First-principles data

- amorphous Hf64Al36 oxide: r2SCAN+rVV10 (remark: a learned potential made the glass; this method failed its lab check; its conductivities tend to be low) κ at 300 K in the Allen-Feldman model 0.865 W/m·K, thermal diffusivity a (T = 300 K) 0.342 mm²/s
- B$_{19.4}$Ti$_{9.5}$Al$_{9.1}$O$_{61.9}$ glass: r2SCAN+rVV10 (remark: a learned potential made the glass; this method failed its lab check; its conductivities tend to be low) κ at 300 K in the Allen-Feldman model 0.850 W/m·K, thermal diffusivity a (T = 300 K) 0.399 mm²/s
- Si$_{18.2}$La$_{14.5}$B$_{3.6}$O$_{63.6}$ glass: r2SCAN+rVV10 (remark: a learned potential made the glass; this method failed its lab check; its conductivities tend to be low) κ at 300 K in the Allen-Feldman model 0.611 W/m·K, thermal diffusivity a (T = 300 K) 0.305 mm²/s
- amorphous Ge42Si22Te36: r2SCAN+rVV10 (remark: a learned potential made the glass; this method failed its lab check; its conductivities tend to be low) κ at 300 K in the Allen-Feldman model 0.181 W/m·K, thermal diffusivity a (T = 300 K) 0.132 mm²/s
- amorphous In56Ga24Zn20 oxide: r2SCAN+rVV10 (remark: a learned potential made the glass; this method failed its lab check; its conductivities tend to be low) κ at 300 K in the Allen-Feldman model 0.781 W/m·K, thermal diffusivity a (T = 300 K) 0.309 mm²/s
- amorphous Al65La35 oxide: r2SCAN+rVV10 (remark: a learned potential made the glass; this method failed its lab check; its conductivities tend to be low) κ at 300 K in the Allen-Feldman model 0.916 W/m·K, thermal diffusivity a (T = 300 K) 0.404 mm²/s
- arsenic-selenium-sulfur glass (37 at.% As, 24 at.% Se and 39 at.% S): r2SCAN+rVV10 (remark: a learned potential made the glass; this method failed its lab check; its conductivities tend to be low) κ at 300 K in the Allen-Feldman model 0.157 W/m·K, thermal diffusivity a (T = 300 K) 0.114 mm²/s
- amorphous Al61Li20Sr19 oxide: r2SCAN+rVV10 (remark: a learned potential made the glass; this method failed its lab check; its conductivities tend to be low) κ at 300 K in the Allen-Feldman model 0.991 W/m·K, thermal diffusivity a (T = 300 K) 0.433 mm²/s
- Hf$_{19.1}$Zr$_{16.9}$O$_{48}$N$_{16}$ glass: r2SCAN+rVV10 (remark: a learned potential made the glass; this method failed its lab check; its conductivities tend to be low) κ at 300 K in the Allen-Feldman model 0.874 W/m·K, thermal diffusivity a (T = 300 K) 0.353 mm²/s
- amorphous B77C12Si6N5 at 1.938 g/cm³: r2SCAN+rVV10 (remark: a learned potential made the glass; this method failed its lab check; its conductivities tend to be low) κ at 300 K in the Allen-Feldman model 1.13 W/m·K, thermal diffusivity a (T = 300 K) 0.536 mm²/s
- Hf$_{17}$Ti$_{11.7}$Zr$_{4.7}$O$_{66.7}$ glass: r2SCAN+rVV10 (remark: a learned potential made the glass; this method failed its lab check; its conductivities tend to be low) κ at 300 K in the Allen-Feldman model 0.898 W/m·K, thermal diffusivity a (T = 300 K) 0.347 mm²/s
- Al$_{25.9}$Si$_{6.9}$Bi$_{5.8}$O$_{61.4}$ glass: r2SCAN+rVV10 (remark: a learned potential made the glass; this method failed its lab check; its conductivities tend to be low) κ at 300 K in the Allen-Feldman model 0.993 W/m·K, thermal diffusivity a (T = 300 K) 0.444 mm²/s